{"compound": "Br2S2Zr", "space_group": "P-1", "system": "atomically thin sheet, 2 layers", "method": "HISS", "ionization potential [eV]": 7.1}
{"compound": "ordered Zr0.5Ti0.5I2", "system": "neutral vacancy on the Zr sublattice in a sheet, 36-atom cell", "method": "r²SCAN", "net spin moment of the cell [μB]": 2, "largest spin moment on one atom [μB]": 1.109}
{"compound": "Ag2Cu4FO7", "space_group": "C2", "system": "far pair", "method": "PBEsol+D3(BJ)", "density of states within about 0.4 eV of the Fermi level [states/eV per atom]": 0.487}
{"compound": "ordered Sc0.5Al0.5N", "space_group": "P4/nmm", "system": "(101) surface plane, 11.5 Å film", "method": "HSE", "theoretical band gap [eV]": 0.8}
{"compound": "Al4CuPdY2", "space_group": "Amm2", "system": "Au-on-Cu substitution, 1 in 4", "method": "GGA-PBEsol", "substitution energy [eV]": -1.0}
{"compound": "B1 GaN", "method": "HSE", "theoretical band gap [eV]": 1.9, "experiment": "GaN (2H, P63mc): band gap = 3.39 eV (direct)"}
{"compound": "CrIr5Mo2", "space_group": "Amm2", "system": "neutral Cr-on-Mo antisite (next to 2 Cr, 8 Ir and 2 Mo), 32-atom cell", "method": "HSEsol", "density of states within about 0.4 eV of the Fermi level [states/eV per atom]": 0.496}
{"compound": "PdRh4Ti5", "space_group": "P4/mmm", "system": "(101) surface plane, 11.5 Å film", "method": "HISS", "remark": "doubtful: it includes the strain energy of another functional's geometry", "surface energy [J/m²]": 2.1}
{"compound": "TaNi2Al", "space_group": "Fm-3m", "system": "(110) surface, 10.5 Å film", "method": "HSEsol+SOC", "density of states within about 0.2 eV of the Fermi level [states/eV per atom]": 0.348}
{"compound": "K3Na3Pt3SbTe5", "space_group": "Cm", "system": "middle pair", "method": "r²SCAN", "theoretical gap between filled and empty levels [eV]": 0.329}
{"compound": "ordered PtSe1.5Te0.5", "space_group": "P2/m", "system": "Br-on-Te substitution, 1 in 4", "method": "rev-vdW-DF2", "remark": "doubtful: it includes the strain energy of another functional's geometry", "substitution energy [eV]": 0.1}
{"compound": "Al5TaTi4", "space_group": "P4/mmm", "system": "(101) surface plane, 8.3 Å film", "method": "r2SCAN+SOC", "work function [eV]": 3.7}